We ran RPBE on W diffusion along the Σ13 (31-40)[0001] symmetric tilt grain boundary in hcp Ru (remark: the same calculation in r2SCAN missed its lab check) and found that its Ea along [0001], with any defect formation energy included is 2.83 eV and its Ea along [5-720], with any defect formation energy included is 2.90 eV.
We ran rev-vdW-DF2 on CH3CH(CH3)NCCH2 adsorbed on Al/Cu-terminated η2-CuAl(001) (axes b < c < a) and found that its nearest-neighbour C_ads–Al_surf distance is 2.06 angstrom, its nearest-neighbour N_ads–Al_surf distance is 1.96 angstrom, its longest C-C bond length in the adsorbate is 1.53 angstrom and its longest intra-adsorbate C-N bond length is 1.49 angstrom.
We ran r2SCAN + one-dimensional multiphonon theory with HSE06 coupling on a vacancy–germanium defect pair (VGa–GeGa) in wurtzite GaN (P63mc) (N↑ − N↓ equivalent to 2 μB at q = 0 and 1 μB at q = -1) (remark: from an extrapolated curve; such values missed their lab check badly, and real capture can be far faster) and found that its direct non-radiative multiphonon capture cross-section for electrons at room temperature, defect initially in charge state 0 is 2e-22 cm².
We ran r2SCAN+rVV10 on a ferroelectric o-phase (Pca21) Hf0.5Zr0.5O2 (111) layer between two grounded Ru (0001) contacts (6 cation planes thick, ordered alloy, hcp Ru strained to fit the film, abrupt single-domain model, polarization counted from cubic fluorite, with Mo in place of all the outermost cations and 1 O added for each outermost cation at its top interface, polarized toward the top interface, at the interface that the polarization points toward) (remark: not checked against measurements; the film became distorted at an interface; the film reconstructed here) and found that its out-of-plane separation Δz between the film's outermost cations and the electrode's terminating plane is 3.21 angstrom, its buckling of the interfacial electrode plane is 0.10 angstrom, its σ_Bader (electrode half next to the interface) is 4.18 e/nm², its mean QTAIM charge of the outermost O atoms in the film is -0.91 e and its maximum height of the film's O atoms above its outermost cation plane is 1.35 angstrom.
We ran r2SCAN meta-GGA on zinc replacing nitrogen (ZnN) in NTa (P-62m) and found that its net Bader charge of zinc is -1.00 e, its Zn magnetic moment is 0 μB, its relaxation volume is 12.6 Å³, its minimum Zn-Ta distance is 2.27 angstrom and its minimum Zn-N distance is 2.85 angstrom.
When P substituting for W in amorphous W64B20N16 (arithmetic mean over sites) is calculated with r2SCAN meta-GGA (remark: a learned potential made the glass), the P Bader charge is -0.56 e, the volume assigned to phosphorus by Bader partitioning of the charge density is 13.9 Å³, the μ(P) is 0 μB and the nearest-neighbor distance of P is 2.10 angstrom.
When one impact of a neutral 15 eV Ar atom on bare (100) face of Ge with tilted dimers in p(2×2) periodicity (polar angle 0°, aim offset 0.1 Å from the middle of the largest open gap between the top atoms, incoming line 1.88 Å from Ge (1.6 Å below top) and 0.26 Å from Ge (3.0 Å below top), 0 K substrate, depths below the host's highest atom, negative above it) is calculated with r2SCAN molecular dynamics (remark: one trajectory, not a mean), the kinetic energy carried by the projectile 1.3 fs into the trajectory is 15.03 eV, the kinetic energy carried by the projectile 8.9 fs into the trajectory is 15.01 eV, the kinetic energy carried by the projectile 16.6 fs into the trajectory is 14.83 eV, the kinetic energy carried by the projectile 24.3 fs into the trajectory is 14.12 eV, the kinetic energy carried by the projectile 32.4 fs into the trajectory is 11.79 eV and the kinetic energy carried by the projectile 41.9 fs into the trajectory is 6.10 eV.
When solid Co(C10H16BN4)2 (C10H16BN4 has SMILES Cc1cc(C)n([BH2-]n2nc(C)cc2C)n1) (molecular crystal, space group P21/c, 4 formula units per primitive cell) is calculated with PBE0-D4//rev-vdW-DF2 (remark: the same calculation in rev-vdW-DF2 missed its lab check on differences between like compounds), the electronic energy change on sublimation (no vibrational terms) is 151.6 kJ mol⁻¹, the ΔH_sub(298 K) estimated as ΔE_static − 2RT is 146.7 kJ mol⁻¹ and the D4 contribution to ΔE_sub (static) is 169.0 kJ mol⁻¹.
We ran detailed balance with unit sticking on optB88-vdW//rev-vdW-DF2 on Al(CH3CH(CH2)CH3)2(N(CH3)2) adsorbed on Al-terminated D023-ZrAl3(110) (remark: the same calculation in rev-vdW-DF2 missed its lab check on binding energies; some starts fell apart, so it may be short-lived) and found that its log10(k_des/s⁻¹) at 200 °C is -2.6, its log10(k_des/s⁻¹) at 300 °C is 1.2 and its log10(k_des/s⁻¹) at 400 °C is 3.9.
We ran HSE06 hybrid DFT on C replacing O, plus added H, near the interface of an amorphous SiO2 layer on amorphous InGaZnO4 (distance from interface 2 into the amorphous InGaZnO4: 2.2 Å) (remark: one site in one model; includes a wider rearrangement of the stack; an unsure charge correction; the passivant doesn't stay bonded at the defect; not checked against measurements) and found that its H binding energy at fixed charge state q = +4 (free-atom reference, positive = bound) is 1.25 eV, its detachment energy of hydrogen as a free atom when the Fermi level lies at the valence band edge of amorphous InGaZnO4 is 5.08 eV, its Eb(H) at EF = midgap of a-InGaZnO4 (vs. free H atom, Eb > 0 means bound) is 3.77 eV and its energy released on binding a free H atom, with the Fermi level at the conduction-band minimum of amorphous InGaZnO4 is 2.46 eV.
We ran r2SCAN with semicore states on a Ga atom (bonded to 4 O at 1.80 to 1.90 Å) in amorphous In-Ga oxide (In:Ga = 1:5) (defect-free, quenched sample 6) (remark: such values missed their lab check; a learned potential made the glass; the sign means little, as η is near 1) and found that its ⁷¹Ga quadrupole coupling C_Q (eQV_zz/h) is -20.6 MHz.
When Br_S-doped wurtzite CdS (P63mc, 2.78% of S sites, 5.5×10²⁰ cm⁻³) (neutral dopants in a periodic supercell, lattice constants fixed at the undoped r2SCAN+rVV10 values, without SOC) is calculated with r2SCAN meta-GGA (remark: the same calculation in HSE06 missed its lab check), the Fermi level position above the VBM is 2.577 eV, the optical band gap widening is 1.062 eV, the m*_opt (electrons) is 0.377 m₀ and the unscreened Drude plasma energy is 1.42 eV.
We ran ωB97M-V//ωB97X-D3(BJ) on the gas-phase protolysis Ta(CH3O)Cl4 + CH3OH → Ta(CH3O)2Cl3 + HCl (remark: this method missed its lab check on activation energies) and found that its 298 K activation enthalpy for the singlet channel measured from the separated-reactant asymptote is -15.8 kJ mol⁻¹.
We ran r2SCAN+rVV10 on the reaction B-C + CH3OH → B-OCH3 + H-C of one molecule with one B-C bond in a-SiBCN (8 at.% H, Si28B24N54C8H10 supercell) (one reaction site chosen for its low-lying saddle point, scissile bond 1.53 Å, target B with a first shell of 2 N and 1 C, leaving C with 2 B and 2 Si at 86°, 113° and 129° to the scissile bond) (remark: not checked against measurements; the glass is a bond-switching model; this glass's gap and easiest reactions may be those of defects) and found that its pre-reactive complex energy relative to the separated reactants (free molecule and empty glass) is -0.48 eV.
We ran r2SCAN molecular dynamics on one impact of a neutral 25 eV Ne atom on m-HfO2(-111) fluorinated to 18.3 F atoms/nm² (normal-incidence trajectory, lateral offset 1.14 Å from F (1.0 Å above top) and 1.30 Å from Hf (0.5 Å below top), T = 0 K, evaluated when the force on the projectile is greatest) (remark: one trajectory, not a mean) and found that its total force on the impinging particle is 22.3 eV/Å, its internuclear distance between the projectile and the closest F atom is 1.48 angstrom, its height of the topmost host atom minus that of the projectile is -1.57 angstrom and its E_kin of the projectile is 17.39 eV.
When an isolated [110] wire in vacuum, 0.61 nm in diameter, of Ni (Fm-3m) (7 atoms/cell) is calculated with r2SCAN on rescaled PBEsol geometries, the maximum atomic magnetic moment is 0.90 μB, the minimum local magnetic moment (negative if antiparallel to the largest) is 0.83 μB and the net total of the atom-resolved magnetic moments (7-atom cell) is 6.13 μB.
We ran r2SCAN+rVV10 on a shorted capacitor of wurtzite Zn0.67Mg0.33O (0001) between Mo-ended MoN(0001) electrodes (8 cation planes thick, ordered alloy with zigzag chains of the rarer cation, NiAs-type MoN strained to fit the film, single domain) (remark: not checked against measurements) and found that its average out-of-plane polar cation–anion displacement in the bulk is 0.61 angstrom.
When a vacancy–silicon defect pair (VO–SiHf) in ordered Hf0.5Zr0.5O2 (Pc) (O site, 2 Hf + 1 Zr neighbours at a mean 2.11 Å, net moment 0 μB at charge 0 and 1 μB at charge -1, metastable form at charge 0) is calculated with r2SCAN meta-GGA (remark: one vibration describes it poorly; such values missed their lab check), the Huang–Rhys factor for lattice relaxation after the charge-state change -1 → 0, evaluated in charge state 0 is 20, the effective vibrational quantum ħΩ at charge 0 along the generalized coordinate Q between charge states 0 and -1 is 40 meV and the effective vibrational quantum ħΩ at charge -1 along the generalized coordinate Q between charge states 0 and -1 is 26 meV.
We ran HSE06 on r2SCAN geometries on an O atom (bonded to 2 Ga and 1 Zn; 3.05 Å from the defect) at an O vacancy (charge 0; the missing O was bonded to 2 Ga and 1 Zn; nearest metals Ga at 1.3 Å, Ga at 1.5 Å, Zn at 3.1 Å, Ga at 3.9 Å and In at 3.9 Å) in amorphous InGaZnO4 with a low mass density of 5.24 g cm⁻³ (remark: such values missed their lab check; a learned potential made the glass) and found that its ¹⁷O quadrupole coupling C_Q (eQV_zz/h) is 5.34 MHz.
When the first intermediate in the aqueous cleavage of the Sc-O bond of Sc(OH)2(H2O)-OSi(OH)3 (a cluster model of a silicate of Sc) by H3PO4 (3 further explicit waters, etchant at 1 mol/L, a path on which the metal first binds the new group; at this point: with the bond whole and a new group other than water on the metal) is calculated with B3LYP-D4/C-PCM, the internuclear distance of the scissile Sc–O bond to the leaving group is 1.949 angstrom.
When InSb (space group F-43m) doped with 9.0×10²⁰ cm⁻³ Cd occupying 6.25% of the In sublattice (neutral dopants in a periodic supercell, lattice constants fixed at the undoped r2SCAN+rVV10 values, without SOC) is calculated with LAK on r2SCAN geometries (remark: not checked against measurements), the Fermi energy below the valence band edge for jellium doping of the pure host to the same hole density is 0.303 eV.
When the aqueous AlCl2(H2O)-NH2 + H3PO4 reaction (Al–N cleavage, AlN cluster model) (explicit solvation by 3 further H2O, 1 mol dm⁻³ etchant, mechanism in which the metal first coordinates the new ligand) is calculated with r2SCAN-D4/SMD//B3LYP-D4 (remark: this method missed its lab check; the change with temperature is unreliable; the metal has fewer neighbors than in many solids, so may react far more easily than its film; the metal may hold too few waters; ωB97M-V's barriers on metals are below measured ones), the log10 of the pseudo-first-order Eyring rate constant per bond in s⁻¹ at 80 °C and 1 mol/L etchant is 3.4 and the log10 of the pseudo-first-order Eyring rate constant per bond in s⁻¹ at 160 °C and 1 mol/L etchant is 5.2.
We ran binary-encounter-Bethe (BEB) theory on Hartree-Fock orbitals with an ωB97M-V threshold on gaseous AsMe2(OSiMe3) (name: dimethyl(trimethylsiloxy)arsine) (remark: not checked against measurements) and found that its electron ionization (EI) cross-section peak energy is 73 eV.
When the reaction SiH3* + H* → SiH2* + H2(g) (elimination from an adsorbed fragment; the group's H leaves with the other site's H) at the two atoms of one dimer (Si-SiH3 and Si-H) on 3C-SiC(001) (2×1), H-covered apart from the site (1.52 nm² surface cell) is calculated with HSE06-D3(BJ)//r2SCAN+rVV10 (remark: not checked against measurements; the path's product lies well above the lowest), the reverse barrier from the adsorbed products is 0.16 eV.
We ran LAK on r2SCAN geometries on an In atom (neighbours O at 2.18, 2.19, 2.22, 2.23 and 2.37 Å; H at 1.76 Å; nearest metal Ga at 3.11 Å; 1.76 Å from the defect) at interstitial H (charge -1; as H on metal; nearest metals In at 1.8 Å, Ga at 2.9 Å, Ga at 3.0 Å, Ga at 3.2 Å and Ga at 3.3 Å) in amorphous In-Ga-O with In:Ga = 1:1 (remark: such values missed their lab check, which had only other elements; a learned potential made the glass; usually not the lowest form at this charge) and found that its ¹¹⁵In NQCC (C_Q) is -328 MHz and its electric-field-gradient (EFG) asymmetry η is 0.46.
When a Zn atom (bonded to 4 O; 2.56 Å from the defect) at interstitial H (charge -1; as a hydroxyl; nearest metals Zn at 2.2 Å, Zn at 2.3 Å, Ga at 2.4 Å, Ga at 2.5 Å and Zn at 2.6 Å) in amorphous Ga-Zn-O with Ga:Zn = 1:1 is calculated with HSE06 on r2SCAN geometries (remark: such values missed their lab check; a learned potential made the glass; metals trap two of the electrons; includes a lasting rearrangement of the glass), the ⁶⁷Zn NQCC (C_Q) is 20.8 MHz.
We ran r2SCAN with semicore states on a Zn atom (bonded to 4 O at 1.94 to 2.08 Å) in amorphous In-Zn-O with In:Zn = 1:5 (pristine, quenched model 5) (remark: such values missed their lab check; a learned potential made the glass; the sign means little, as η is near 1) and found that its ⁶⁷Zn NQCC (C_Q) is -16.9 MHz.
We ran LAK ΔSCF on r2SCAN geometries on the O atom (of those within 4 Å) whose 1s level changes most at an O vacancy (charge +2) in a-InGaZnO (In:Ga:Zn = 1:4:1) (remark: not checked against measurements; a learned potential made the glass; without the cell's charged background, about 0.2 eV higher per unit of positive charge; most sites include a lasting rearrangement of the glass) and found that its O 1s core-level shift (CLS) averaged over 34 sites and referenced to the mean O binding energy in the defect-free film is 0.28 eV, its O 1s binding energy minus its mean over O atoms in the defect-free film, lowest of 34 sites is -0.69 eV, its ΔBE(O 1s) relative to the O mean in the defect-free film (max of 34 sites) is 1.26 eV, its average O 1s BE shift for the 4 sites with 2 Ga and 1 Zn nearest neighbors (vs. the O mean in the defect-free film) is 0.53 eV, its O 1s core-level shift (CLS) averaged over the 11 sites with 3 Ga as bonded neighbours and referenced to the mean O binding energy in the defect-free film is 0.46 eV and its average O 1s BE shift for the 3 sites with 1 Ga and 2 Zn nearest neighbors (vs. the O mean in the defect-free film) is -0.12 eV.
We ran DFT (PBEsol) on interstitial F at the Si-terminated NiSi2(111) ∥ Ta-terminated WC-prototype TaN(0001) coincidence interface (0.88 nm² of interface per solute atom, surface cell ratio 7:12, relative rotation 10.9°, residual TaN strain -1% / -1%) (remark: the same calculation in r2SCAN missed its lab check; an idealized interface, with no sites tried inside the TaN; the conductor would break within itself first) and found that its Rice-Wang change in work of separation per solute atom, solute on the TaN fracture surface (negative if embrittling) is -2.74 eV.
We ran optB86b-vdW on r2SCAN geometries on gallium diffusing by the vacancy mechanism in AlCTi2 (P63/mmc) (Al-site substitutional–vacancy pair, vacancy also on the Al site) (remark: the same calculation in r2SCAN missed its lab check; diffusion in real samples may be far faster) and found that its Ea for diffusion, equilibrium cv, vs. bulk Al is 3.75 eV.
We ran LAK on r2SCAN geometries on an O atom (bonded to 2 In and 1 Zn at 1.89 to 2.15 Å) in a-InGaZnO (In:Ga:Zn = 1:2:1) (pristine, quenched model 6) (remark: such values missed their lab check; a learned potential made the glass) and found that its ¹⁷O quadrupole coupling C_Q (eQV_zz/h) is 5.38 MHz.
We ran r2SCAN+rVV10 on the band of the Si-O stretch of OH bonded to Si (mixed with the bend of OH bonded to Si; motion of the slab's own bonds; 7 modes per cell) at the reacting site before the step O-H* + Si(nPr)(OMe)3 → O-Si(OMe)3* + C3H8 on low-cristobalite SiO2(101) (single-silanol coverage: 4.9 nm⁻²) (cell area 1.6 nm²) (remark: not checked against measurements) and found that its per-cell infrared absorption intensity for light polarized normal to the surface is 590 km/mol.